Simulation summary

crystal & symmetry & system & functional & remark & surface energy σ [J m⁻²] & lab value \\
\hline
MgZrN$_2$ & Pnma, orthorhombic & (001) surface, 11.1 Å film & HISS & doubtful: it includes the strain energy of another functional's geometry & 1.62 & - \\
Cs2Cd2OSe2 & C2/m & (010) surface, 8.7 Å film & SevenNet-0+D3(BJ) (machine-learned potential) & - & 0.39 & - \\
Mg$_2$Rh$_2$Al & P4/mbm, tetragonal & (100) surface, 6.3 Å film & r²SCAN+rVV10 & doubtful: it includes the strain energy of another functional's geometry & 2.10 & - \\
AgTeI & C2/m & (010) surface, 10.5 Å film & r2SCAN meta-GGA & - & 0.35 & - \\
Ti$_3$TaNb & C2/m, monoclinic & (110) surface, 12.8 Å film & HSE06 hybrid DFT & doubtful: it includes the strain energy of another functional's geometry & 2.27 & - \\
Hf$_3$Zr$_3$GaBi$_2$ & P-62m, hexagonal & (10-10) surface, 19.7 Å film & GGA-PBEsol & - & 1.56 & - \\
SrCaTi$_2$O$_6$ & I-42m, tetragonal & (100) surface, 8.1 Å film & LDA+U & doubtful: it includes the strain energy of another functional's geometry & 1.45 & - \\
YNbO4 & P2/c & (010) surface, 5.4 Å film & BEEF-vdW & doubtful: it includes the strain energy of another functional's geometry & 1.18 & - \\
V5Ni & Cmmm & (010) surface, 12.0 Å film & r2SCAN meta-GGA & - & 3.14 & - \\
Pb$_3$S$_2$Se & Immm, orthorhombic & (001) surface, 12.7 Å film & HISS & doubtful: it includes the strain energy of another functional's geometry & 0.29 & - \\
WPt$_2$Cu & P4/mmm, tetragonal & (110) surface, 3.9 Å film & SOGGA & doubtful: it includes the strain energy of another functional's geometry & 2.76 & - \\
4H-Ag & - & (10-11) surface, 4.2 Å film & MS-PBEl & doubtful: it includes the strain energy of another functional's geometry & 0.87 & Ag (Fm-3m): mean surface energy = 1.12 J/m² (polycrystal) \\
Sc$_4$RuPd$_3$ & P4/mmm, tetragonal & (110) surface, 9.1 Å film & r2SCAN meta-GGA & - & 1.53 & - \\
Ga$_3$AlP$_2$Sb$_2$ & P3m1, trigonal & (11-20) surface, 4.1 Å film & GGA-PBEsol & - & 0.45 & - \\
Ti$_2$TaSn & P4/mmm, tetragonal & (110) surface, 7.2 Å film & GGA-PBEsol & - & 1.80 & - \\
CsMgI$_3$ & P6$_3$/mmc, hexagonal & (10-10) surface, 7.0 Å film & GGA-PBEsol & - & 0.07 & - \\